First-principles data

CaThV₂O₈ (I4̄m2, no. 119) was studied in r²SCAN, where its number of 2p electrons per oxygen atom in filled states equals 4.8 and its oxygen 2p band centre (filled states only, valence band top at zero) equals -1.80 eV. La₄Rh₂Ag₅ (P2/m, no. 10) was studied in r²SCAN, where its number of 5d electrons per lanthanum atom in filled states equals 2.2, its centroid of the occupied La 5d PDOS (EF = 0) equals -2.20 eV, its number of 4f electrons per lanthanum atom in filled states equals 0.2, its centroid of the occupied La 4f PDOS (EF = 0) equals -2.15 eV, its number of 4d electrons per rhodium atom in filled states equals 8.4 and its centroid of the occupied Rh 4d PDOS (EF = 0) equals -2.43 eV. Within r²SCAN, HfCu₄ZnAl₂ (R3̄m, no. 166) is found to have a number of 3p electrons per aluminum atom in filled states of 2.9 and a centroid of the occupied Al 3p PDOS (EF = 0) of -3.51 eV. Within r²SCAN, CaPtIn6 (P4/mmm) is found to have a number of 5d electrons per platinum atom in filled states of 9.0, a centroid of the occupied Pt 5d PDOS (EF = 0) of -3.66 eV, a number of 5s electrons per indium atom in filled states of 1.1, a centroid of the occupied In 5s PDOS (EF = 0) of -5.95 eV, a number of 5p electrons per indium atom in filled states of 2.2 and a centroid of the occupied In 5p PDOS (EF = 0) of -3.29 eV. NiRh4 (Immm) was studied in r²SCAN, where its number of 3d electrons per nickel atom in filled states equals 8.7, its centroid of the occupied Ni 3d PDOS (EF = 0) equals -2.17 eV, its number of 4d electrons per rhodium atom in filled states equals 8.2 and its centroid of the occupied Rh 4d PDOS (EF = 0) equals -3.12 eV. Th₄Si₃S (I4/mmm, no. 139) was studied in r²SCAN, where its number of 6d electrons per thorium atom in filled states equals 2.7, its centroid of the occupied Th 6d PDOS (EF = 0) equals -2.58 eV, its number of 5f electrons per thorium atom in filled states equals 0.4, its centroid of the occupied Th 5f PDOS (EF = 0) equals -1.59 eV, its number of 3p electrons per silicon atom in filled states equals 2.9 and its centroid of the occupied Si 3p PDOS (EF = 0) equals -1.87 eV. Within r²SCAN, GdYS2F2 (P4mm) is found to have a number of 5d electrons per gadolinium atom in filled states of 1.5, a gadolinium 5d band centre (filled states only, valence band top at zero) of -3.90 eV, a number of 4f electrons per gadolinium atom in filled states of 7.1, a gadolinium 4f band centre (filled states only, valence band top at zero) of -4.22 eV, a number of 4d electrons per yttrium atom in filled states of 1.5 and an yttrium 4d band centre (filled states only, valence band top at zero) of -3.81 eV. Within r²SCAN, Pr4O4(AsO4)Br (P42/m) is found to have a number of 2p electrons per oxygen atom in filled states of 4.9, an oxygen 2p band centre (filled states only, valence band top at zero) of -1.62 eV, a number of 4p electrons per bromine atom in filled states of 5.5 and a bromine 4p band centre (filled states only, valence band top at zero) of -1.33 eV.